Computed values

According to transition-state theory on rev-vdW-DF2//r2SCAN+rVV10, (1-ethyl-1,4-cyclohexadiene)(ethylbenzene)ruthenium adsorbed on OH-terminated amorphous Al₂O₃ (7.2 OH nm⁻²) (10 Pa gas pressure, 1.11 nm² cell) (remark: not checked against measurements; one patch of a glass that a learned potential made; the slab has a lower form) has a lg θ_eq for molecular adsorption at 250 °C, with no reactions considered of -5.5.
At the r2SCAN with semicore states level, an O atom (bonded to 1 In, 2 Ga and 1 Zn at 1.93 to 2.46 Å) in a-InGaZnO₄ cooled at a rate of 3 × 10¹² K/s (defect-free quenched configuration #7) (remark: such values missed their lab check; a learned potential made the glass; the sign means little, as η is near 1) shows a ¹⁷O quadrupolar coupling constant C_Q of -2.65 MHz.
According to r2SCAN+rVV10, the reaction N-SiH2(NEt2)* + N → N-SiH2(NEtCHMe)* + NH (hydrogen abstraction by a radical; following N-H* + SiH2(NEt2)2 → N-SiH2(NEt2)* + HNEt2; the grafted Si is bonded to one NH of the surface) on β-Si₃N₄(0001) with NH₂ at 6.0 × 10¹⁴ cm⁻² and NH at 6.0 × 10¹⁴ cm⁻² (1.50 nm² supercell) (remark: no other adsorption site was searched) has a zero-point energy correction to the adsorption energy before reaction of 0.00 eV.
According to optB88-vdW//rev-vdW-DF2, *MoOF → *MoF + *O on Mo(110) predosed with nitrogen to 7.1 atoms nm⁻² (surface cell area 1.12 nm²) (remark: the same calculation in rev-vdW-DF2 missed its lab check on clean surfaces' barriers; the layer rearranges into a higher form than its reference, and a lower one may exist; the barrier may be too high, as the path starts above the reactants' lowest state; the saddle has no imaginary mode on a rigid slab) has a forward activation barrier from the adsorbed reactant of 0.36 eV and a reverse activation energy relative to the separately adsorbed products of 0.99 eV.
At the rev-vdW-DF2 level, Ru_5/m-ZrO₂(-111) (clean surface) (lowest-energy isomer identified, without surface reaction) (remark: the same calculation in r2SCAN+rVV10 missed its lab check; rests on an intact structure that is metastable against reacting with the surface) shows an E_b = [n E_adatom/slab − E_cluster/slab − (n − 1) E_slab]/n of 1.59 eV and an energy to remove one atom from the cluster as an isolated adatom of 2.69 eV.
At the ωB97M-V/SMD//B3LYP-D4 level, breaking of the Si–O bond in the SiO₂ model compound SiF₃-OSiH₃ by HF combined with HCl under aqueous conditions (associative route in 1 M pre-associated etchant with 3 extra explicit solvent waters) (remark: this method missed its lab check; in ωB97M-V/SMD it lies below a neighboring minimum, so is no barrier from that side) shows a G_rel of the 2nd TS (H transfer, 25 °C, reference: reactants at infinite separation) of 30.1 kJ/mol and a ΔG(TS3, Si–O formation) vs. separated reactants at 25 °C of 29.4 kJ/mol.
At the HSE06 (relaxed in HSE06) level, an interstitial O2 molecule in amorphous In-Ga-Zn oxide (In:Ga:Zn = 3:2:1) (at a site beside a void where it rests at charge 0 as a triplet O2 molecule, with O bonded to Zn at 2.36 Å, and O bonded to no metal) (remark: a learned potential made the glass; not checked against measurements, and a related check on crystals missed; one site in one model) shows a (0/2-) CTL below the CBM of 0.59 eV, a (0/-) CTL below the CBM of 0.61 eV and a (-/2-) CTL below the CBM of 0.56 eV.
According to a mean-field microkinetic model on r2SCAN+rVV10//rev-vdW-DF2 (worse than guessing on published processes), thermal atomic layer deposition of Ru on Ru(0001) using RuCp2 and (CH₃)₃CNH₂ (doses: 10 Pa for 2 s then 100 Pa for 10 s, with 5 s purges) (remark: this model missed its lab check; the model has no sink for the precursor's carbon, so any that stays limits growth; no growth of Ru, with solid C favoured; that may be false, as this functional puts deposition too far uphill) has a net Ru atom uptake per ALD cycle at 100 °C of 0.00 atoms/nm², a net Ru atom uptake per ALD cycle at 200 °C of 0.00 atoms/nm², a net Ru atom uptake per ALD cycle at 300 °C of 0.00 atoms/nm² and a net Ru atom uptake per ALD cycle at 400 °C of 0.00 atoms/nm².
According to r2SCAN on r2SCAN+rVV10 geometries, a C atom (bonded to 3 H and C; one of 2 alike) of intact adsorbed SiH3(NEt2) on Si(100)-p(2×2) (clean, buckled dimers) (surface concentration Γ = 0.85 nm⁻²) (remark: at best metastable, as a reacted form is lower) has a ground-state partial charge on C from Bader analysis of 0.09 e, an atoms-in-molecules (AIM) charge on C with the core vacancy present and its charge counted of -1.10 e, an adsorbate Bader electron gain in the core-hole state (overstates charge transfer) of 0.17 and a range of initial-state C 1s core-level shifts among like atoms (max − min) of 0.25 eV.
According to HSE06 (relaxed in HSE06), O at an interstitial site in amorphous In-Ga-Zn oxide (In:Ga:Zn = 1:2:1 at. ratio) (at a site where it rests at charge 0 as a peroxide ion, with O bonded to Zn at 2.04 Å, Zn at 2.04 Å, Zn at 2.05 Å, and O bonded to Ga at 2.01 Å, In at 2.20 Å, Fermi level at the conduction band minimum, against ½O2) (remark: a learned potential made the glass; not checked against measurements, and a related check on crystals missed; one site in one model) has an E_form, charge state 0 of 0.77 eV and an E_form, charge state -1 of 0.12 eV.
At the rev-vdW-DF2 level, NbBr₅ [Pnma] shows a relative energy of a competing P-1 phase (this structure = 0) of 0.001 eV atom⁻¹.
At the DFT (r2SCAN) level, the vacancy-In pair (v(O)–In(Hf)) in m-HfO₂ (-1 charge state, on the oxygen site with 3 hafnium neighbors between 2.04 and 2.14 Å) shows a Bader atomic charge at a single O site (distance to defect centre: 2.9 Å) of -1.32 e, a Bader charge of one O atom 3.0 Å from the defect center (lower value of the 2 types at that distance) of -1.38 e, an average Bader charge of 2 O atoms 3.0 Å from the defect center (higher-valued of 2 types at that distance) of -1.31 e, a Bader atomic charge at a single O site (distance to defect centre: 3.1 Å) of -1.36 e, an O Bader charge (mean of 2 atoms, 3.6 Å from defect centre) of -1.31 e and a Bader atomic charge at a single O site (distance to defect centre: 3.7 Å) of -1.36 e.
According to r2SCAN + T-matrix and Boltzmann transport, vanadium substituting for Si in zinc-blende GeSi (ordered structure, charge state -1, 2 unpaired electrons, phonon-carrier scattering neglected, defect concentration 1×10²⁰ cm⁻³, T = 300 K, RTA) (remark: this method missed its lab check on dopants that give free carriers; leaves out scattering by the defect's spin or reorientation; the real, disordered material conducts heat much less well) has a vibrational frequency below which modes carry 50% of the phonon heat flux of 1.6 THz and a Λ_ph at 50% cumulative κ_ph of 680 nm.
At the r2SCAN+rVV10 level, a full inhibitor layer of butylphosphonic acid (bound by BuPO3H2 + OH* → PC4H10O3* + H2O) on amorphous SiO₂ with a methylated surface, used as a model of SiOCH, having 2.8 Si-CH₃ and 1.4 OH per square nanometer (lateral cell area 1.45 nm², 0.7 molecules per square nanometre) (remark: another form might fill its gaps; one patch of a glass that a learned potential made; the slab may have a lower form) shows an average length of the O–Si bonds anchoring the molecules to the surface of 1.64 Å, an average total Bader charge of the largest chemisorbed fragment of a molecule of -0.84 e and a change in the cell's dipole moment from the uninhibited surface (positive if its positive end points outward) of 0.27 e Å.
According to r2SCAN ΔSCF, a W atom (bonded to 3 O at 2.09 to 2.23 Å and 4 W at 2.74 to 3.27 Å; in the electrode's outer plane) in a stack of amorphous HfO2 between W(110) electrodes with 6.2 more O per nm² (remark: atoms' shifts narrowly missed their lab check; one small model of the interface; the stack has a lower, rebuilt form) has a W 4f7/2 XPS peak position in binding energy (E_F = 0, calibrated to one measured peak) of 31.76 eV and a W 4f CLS vs. mean BE inside the electrode of 0.68 eV.
According to transition-state theory on optB88-vdW//r2SCAN+rVV10, bis(tert-butylimido)bis(dimethylamido)molybdenum adsorbed on a full inhibitor layer of aniline (bound by aniline → C6H6N* + ½ H2; 4.5 per nm²), less one molecule per cell, on pristine TiN(100) (10 Pa gas pressure, 1.78 nm² cell) (remark: not checked against measurements; with estimated vibrations) has a lg θ_eq for molecular adsorption at 250 °C, with no reactions considered of -6.9.
At the r2SCAN+rVV10//rev-vdW-DF2 level, the reaction 1/2 [Al(N(CH3)2)3]2(g) + CoCp(CO)2(g) + H2(g) → CoAl(s) + CH3CHCH2(g) + 3 CH3NCH2(g) + C2H4(g) + 2 CO(g) (remark: this method missed its lab check, putting depositions too far uphill) shows a ΔE_el for the reaction of 5.44 eV, a reaction free energy at 200 °C with each gas at 1 bar of 1.44 eV, a reaction free energy at 300 °C with each gas at 1 bar of 0.66 eV and a reaction free energy at 400 °C with each gas at 1 bar of -0.10 eV.
According to ωB97M-V//ωB97X-D3(BJ), the gas-phase dissociation Mo(dmae)2⁺ → Mo(dmae) + dmae⁺ (rearranged) (dmae: 2-dimethylaminoethoxo) (remark: not checked against measurements) has an E_diss at 0 K of 5.25 eV.
According to DFT (r2SCAN), V substituting for Ni at the (112) antiphase boundary in NiAl [Pm-3m] (rigid-body shift (1/2)[11-1]) (remark: not checked against measurements) has a segregation energy at the site closest to the fault plane (negative = bound) of -0.499 eV.
At the ωB97X-D3(BJ) level, the product complex of the gas-phase protolysis Al(CH3CH(CH3)O)(CH3)2 + HCOOH → Al(HCOO)(CH3)2 + CH3CH(CH3)OH (spin singlet) shows a d(Al–O) for the bond broken by the reaction of 1.91 Å, a Mayer bond order of the reaction's scissile Al–O bond of 0.59, a d(H–O) for the bond broken by the reaction of 2.46 Å, a Mayer bond order of the reaction's scissile H–O bond of 0.00, an Al–O distance (bond formed in the reaction) of 1.84 Å and a Mayer bond order of the new Al–O bond made by the reaction of 0.74.
According to DFT (r2SCAN), the H-C pair (Hᵢ–Cᵢ) in 4H-SiC [P6₃mc] (4H polytype, charge -1, C1 symmetry, atom: the defect's H, with 1 C as neighbours) (remark: further local modes may be missing) has an Einstein wavenumber ν̃_E in the stiffest direction with the remaining atoms held fixed of 2881 1/cm, a single-atom vibrational frequency along the axis of intermediate stiffness with all other atoms frozen of 1413 1/cm and an Einstein wavenumber along the softest principal axis (all other atoms fixed) of 1068 1/cm.
According to r2SCAN+rVV10, polar orthorhombic (Pca21) ZrO₂ with Sr on 3.12% of the cation sites and compensating vacancies on 1.56% of the O sites ((111) film, -2% biaxial strain, Zr₃₁SrO₆₃ SQS cell, homogeneous polarization switching with polar and spacer layers interchanged) has an average anion displacement relative to the cations of 0.547 Å and an average effective charge carried by an anion during switching of -1.98 e.
According to ωB97M-V//ωB97X-D3(BJ), dissociative electron attachment to gas-phase TaF₅(NH₃) producing TaF₅⁻ and NH₃ (remark: not checked against measurements) has a minimum energy thermochemically required for the reaction at 0 K of 0.13 eV.
At the r2SCAN-D4//PBE0-D3(BJ) level, the gas-phase reaction Rh(iPr-amd)3 + H2 → RhH(iPr-amd)2 + HiPr-amd (iPr-amd: N,N'-diisopropylacetamidinato) (remark: not checked against measurements) shows a ΔrH(298 K) of 66.1 kJ/mol.